Calculated properties

Q: What does LDA on r2SCAN+rVV10 geometries give for a free-standing (001) slab of polar orthorhombic (Pca21) Hf0.5Zr0.5O2 with 6 cation layers (polar axis c, Hf and Zr in alternate planes, 1×2 cell, with 2 × (OH⁻ added on the positive face and H⁺ added on the negative face), doped with 1 Ca for Hf and 1 O vacancy per 53 Å² cell, dopants in the outermost cation layer at the polarization's positive face) (remark: not checked against measurements; includes a lasting rearrangement of the host)?
A: The solution energy per Ca, taking up rock-salt CaO and giving off monoclinic HfO2 is -0.537 eV per Ca.